Computed values

WC [P-6m2], Pd migration by the vacancy mechanism, on C's site, paired with a vacancy of C / PBEsol on r²SCAN geometries (remark: the same calculation in r2SCAN missed its lab check; an upper bound) / activation energy of diffusion at a fixed vacancy concentration 2.84 eV
oxygen vacancy near the a-SiO2/a-InGaZnO4 interface (model 2), 6.4 Å into the amorphous InGaZnO4 from interface 2, total charge 0, reaction: the O vacancy + H2 → 2 H on its cations / r²SCAN (remark: one path at one site in one model; HSE06 and r2SCAN have different tops; not checked against measurements) / TS energy referenced to the separated reactants, neutral site and gas-phase H2 1.64 eV
the third intermediate in the aqueous cleavage of the Si-N bond of Si(NHSiH3)(NH2)2-NH2 (a cluster model of silicon nitride) by two HF, 3 further explicit waters, etchant at 1 mol/L, its parts already together, associative path; at this point: adduct / B3LYP-D4/C-PCM / d(Si–N) for the bond to the leaving group 1.706 Å / length of the new Si-F bond 1.716 Å / angle between the newly bound group and the leaving group at the reaction center 92 deg
CH3 adsorbed on Al/Sc-terminated Al3Sc(111) precovered with 8.6 Br per nm², 1.16 nm² cell / rev-vdW-DF2 (remark: this method missed its lab check on clean surfaces) / ΔE_ads (negative for stable adsorption) -1.31 eV / weakening of adsorption relative to the clean surface (positive if weaker) 0.86 eV
(Ga, Gd)-codoped w-AlN with Ga on 4.17% and Gd on 4.17% of cation sites, no applied stress, one quasirandom Al44Ga2Gd2N48 supercell, single-domain homogeneous reversal by way of the h-BN-type structure / GGA-PBEsol (remark: the same calculation in r2SCAN+rVV10 missed its lab check; real films switch at far lower fields) / forward-switching intrinsic Ec, from the steepest gradient of the energy–polarization path 27.9 MV/cm / theoretical intrinsic coercivity from the steepest slope of the polarization-reversal path, backward 28.5 MV/cm
amorphous In-Ga oxide (In:Ga = 1:2), Ga atom (neighbours O at 1.84, 1.86, 1.88 and 1.91 Å; nearest metal In at 2.94 Å; 2.38 Å from the defect) at interstitial H (charge +1; as a hydroxyl; nearest metals Ga at 2.4 Å, Ga at 2.5 Å, In at 2.5 Å, Ga at 2.6 Å and In at 2.8 Å) / LAK ΔSCF on r²SCAN geometries (remark: not checked against measurements; a learned potential made the glass; without the cell's charged background, about 0.2 eV higher per unit of positive charge) / Ga 2p binding energy relative to the average for gallium in the defect-free film 0.59 eV
aqueous scission of the indium–oxygen bond in In(OH)2(H2O)-OIn(OH)2(H2O) (a molecular model for In2O3) by HF in the presence of H3O⁺, with 3 extra waters treated explicitly, 1 mol L⁻¹ preassembled etchant, metal first coordinates the incoming group / ωB97M-V/SMD//B3LYP-D4 (remark: this method missed its lab check; a structure keeps a stray imaginary mode; the metal has fewer neighbors than in many solids, so may react far more easily than its film; the metal may hold too few waters; ωB97M-V's barriers on metals are below measured ones; forms with a further bridge, which can be much lower, were left out) / ΔG‡ component at 25 °C from the electronic energy in vacuum 97.6 kJ mol⁻¹ / implicit solvation term in ΔG‡ (25 °C) -37.4 kJ mol⁻¹ / ZPE contribution to ΔG‡ at 25 °C -10.2 kJ mol⁻¹ / thermal enthalpy component of the free energy barrier at 25 °C -2.8 kJ mol⁻¹ / entropy correction (-TΔS) to the Gibbs activation energy at 25 °C 3.9 kJ mol⁻¹
amorphous InGaZnO_x (In/Ga/Zn molar ratio 1/4/1), Ga atom (bonded to 5 O; 3.61 Å from the defect) at interstitial H (charge -1; as a hydroxyl; nearest metals Ga at 2.5 Å, Ga at 2.6 Å, In at 2.8 Å, Ga at 2.8 Å and Ga at 3.6 Å) / r²SCAN (remark: such values missed their lab check; a learned potential made the glass; metals trap two of the electrons, and in HSE06 such forms are almost never as stable as charge +1) / ⁷¹Ga C_Q 19.3 MHz / quadrupole asymmetry parameter η 0.18
the reaction Al(N(CH3)2)(C2H5)* → Al(N(CH3)2)* + C2H5* on Al-terminated D023-ZrAl3(110) / harmonic transition-state theory on r²SCAN+rVV10//rev-vdW-DF2 (remark: the same calculation in rev-vdW-DF2 missed its lab check on barriers) / log10 of the rate constant of the forward reaction in s⁻¹ at 200 °C 4.6 / log10 of the rate constant of the forward reaction in s⁻¹ at 300 °C 6.0 / log10 of the rate constant of the forward reaction in s⁻¹ at 400 °C 7.0 / log10 of the reverse rate coefficient in s⁻¹ per surface site at 300 °C, for unit coverages of the reacting species 11.3
bare RuAl(110), ordered monolayer of the alcohol C18H38O (R-OH → RO* + ½ H2, R = octadecyl), 3.19 molecules per nm², 2 per cell / rev-vdW-DF2 (remark: this kind of calculation missed its lab check; r2SCAN+rVV10's magnetism here may be an artefact; such changes were mostly too negative) / work function change upon coating -1.57 eV
hexagonal boron nitride, Mg_B–C_B complex, 0 charge state, lattice parameters fixed at experimental values / r²SCAN (remark: such values missed their lab check) / N 1s XPS binding energy shift from the pristine host (initial-state approximation, one atom 1.0 Å away from the defect center) -0.36 eV / N 1s XPS binding energy shift from the pristine host (initial-state approximation, one atom 1.9 Å away from the defect center) -2.37 eV / N 1s XPS binding energy shift from the pristine host (initial-state approximation, one atom 2.2 Å away from the defect center) 1.24 eV / N 1s XPS binding energy shift from the pristine host (initial-state approximation, one atom 2.4 Å away from the defect center) -2.55 eV / N 1s XPS binding energy shift from the pristine host (initial-state approximation, one atom 3.0 Å away from the defect center) 1.37 eV / N 1s XPS binding energy shift from the pristine host (initial-state approximation, one atom 3.1 Å away from the defect center) 1.06 eV
intermediate in the aqueous oxidation of the Si-Si bond of Si(SiH3)2F-SiH3 (a cluster model of silicon) by H2O2 with NH3, 3 further explicit waters, etchant at 1 mol/L, its parts already together, multistep oxidation; at this point: adduct / ωB97M-V/SMD//B3LYP-D4 / Wiberg bond index of the Si–Si bond to the leaving group 0.94 / q_IAO(central Si) 0.60 e / intrinsic atomic orbital (IAO) charge of the departing silicon 0.36 e / Si-O WBO (newly formed bond) 0.42
clean InN(0001) with a 2×2 In-adatom reconstruction, neutral Be atom on In's site, 1.30 nm² supercell / r²SCAN+rVV10 (remark: this method missed its lab check; includes a rearrangement of the surface; the polar slab has an unscreened field; the reference's carrier lies at the surface, so it depends on that one's depth) / segregation energy from layer 5 to the adatom position, negative if favorable 0.95 eV
HiPr-amd adsorbed on Al-terminated Ni2Al3(10-11), HiPr-amd: N,N'-diisopropylacetamidine / rev-vdW-DF2 / shortest interfacial C–Al bond, adsorbate C to surface Al 2.12 Å / shortest interfacial N–Al bond, adsorbate N to surface Al 1.97 Å / max. C-C bond length (adsorbate) 1.53 Å / max. C-N bond length (adsorbate) 1.56 Å
silicon, Na_i–Zn_Si complex, charge 0, spin 1/2, about Cs symmetry, nucleus: Si with 3 Si at 2.33 to 2.40 Å, 1 Zn at 2.45 Å and 1 Na at 2.73 Å, 4.02 Å from the atom with the most spin, mean of 2 alike / r²SCAN on HSE06 geometries (remark: probably depends on the cell's size; rough, as it's sensitive to the k-mesh; the isotropic part lacks core polarization) / ²⁹Si isotropic hf coupling (Axx + Ayy + Azz)/3 -7.80 MHz / axial spin-dipolar term b of the ²⁹Si A-tensor (A∥ = a_iso + 2b) -3.66 MHz
Ca/Hf co-doped SrTiO3 perovskite (6 Ca replacing Sr and 6 Hf replacing Ti per 8 f.u.), stress-free P1 structure, one SQS configuration, axes of the pseudocubic cell with a ≤ b ≤ c / GGA-PBEsol (remark: not checked against measurements; the perovskite cell's tilts and polarity may come from its cation order; omits the quantum motion that keeps real SrTiO3 non-polar; includes local shifts around the defects) / average a-axis polar displacement of titanium atoms 0.041 Å / average polar displacement of Ti along b 0.032 Å / mean polar displacement Δ_Ti along c 0.130 Å
surface step Mo(acac)3* → Mo(CH3C(O)CC(CH3)O)(acac)2* + H* on a slab of Mo(110) carrying 4.6 preadsorbed CH3 per nm², 1.75 nm² cell, acac: acetylacetonate / harmonic transition-state theory on optB88-vdW//rev-vdW-DF2 (remark: the same calculation in rev-vdW-DF2 missed its lab check on clean surfaces' barriers; any barrier to entering the layer is left out; may be too fast, as any rise to the separated fragments isn't counted) / log10 γ (reaction probability per gas-phase collision with the surface, no blocking by the layer, 300 °C) 0.0
aluminum nitride, S_N–S_N complex, ground-state structure at each charge state q / HSE (remark: not checked against measurements) / algebraically smallest eigenvalue of Pij, the elastic dipole tensor, in the -1 charge state with EF at the valence-band edge (positive if the crystal expands) 39.8 eV / intermediate principal value of the elastic dipole tensor (positive = expansive) for charge state -1, Fermi level at the VBM 40.6 eV / maximum principal elastic dipole, charge -1, EF − E_VBM = 0 (positive for expansion) 45.8 eV
breaking of the Ti-O bond in a cluster model of TiO2, Ti(OH)3-OTi(OH)3, on reaction with HF2⁻ in the aqueous phase, 6 extra explicit H2O, [etchant] = 1 M, incoming ligand coordinates to the metal first / PBE0-D3(BJ)/SMD//B3LYP-D4 (remark: this method missed its lab check; includes the metal's uptake of water; the metal may hold too few waters; forms with a further bridge, which can be much lower, were left out) / product-complex free energy at 25 °C, referenced to the free reactants -22.5 kJ mol⁻¹
a Si dangling bond (backed by two Si and one Ge) near the interface of HfO2/SiO2 on Si0.75Ge0.25(001) strained to Si, 0.4 Å into the Si0.75Ge0.25 from interface 1, the upper (001) face of Si0.75Ge0.25 against SiO2, total charge 0, reaction: Si-H + H2O → Si-OH + H2 / RPBE (remark: one path at one site in one model; more than one step, with one saddle converged; the products have a lower arrangement; not checked against measurements) / back-reaction barrier, Eb,rev 1.27 eV
3C-silicon carbide [F-43m, cubic], Si_C, 3C polytype, charge +1, spin 1/2, about Cs symmetry, nucleus: C with 4 Si at 1.85 to 1.91 Å, 3.15 Å from the atom with the most spin, mean of 2 alike / PBEsol on HSE06 geometries / A_iso(¹³C) 7.32 MHz / dipolar ¹³C hyperfine coupling constant T (A∥ = a_iso + 2T) 6.52 MHz / spin-up minus spin-down electron count in the atom's Voronoi cell 0.061 electrons
short-circuited Rh(111)/wurtzite Al0.86B0.14N(0001)/Rh(111) capacitor, 8 cation layers thick, ordered alloy with minority cations in zigzag chains, fcc Rh strained to match the film, abrupt interfaces, single domain / r²SCAN+rVV10 (remark: not checked against measurements) / minimum principal strain of the electrode matched to the film (tensile positive) -0.5 % / algebraically larger principal strain of the electrode made commensurate with the film (compression negative) -0.2 %
hydroxylated anatase TiO2(001) surface (4.7 terminal OH/nm²), C atom (bonded to 2 H, C and P) of intact adsorbed BuPO3H2, coverage 0.78 × 10¹⁴ cm⁻² / r²SCAN on r²SCAN+rVV10 geometries (remark: the real surface's full reconstruction is left out) / ground-state Bader charge of C -0.66 e / Bader charge on core-ionised C, counting the hole's positive charge -1.41 e / Bader electrons gained by the adsorbate upon core-hole creation (overestimates the charge transfer) 0.14
gas-phase abstraction Sc(Me-amd)Cp2 + CH3 → Sc(CH3NC(CH2)NCH3)Cp2 + CH4, Me-amd: N,N'-dimethylacetamidinate / ωB97X-D3(BJ) / d(C-H) for the reacting bond of reactant 1 1.10 Å / Mayer bond index for the C-H bond that reacts in the first reactant 0.94 / net charge on the Sc atom in reactant 1 by Hirshfeld partitioning 0.42 e / C Hirshfeld charge (reaction site, first reactant) -0.10 e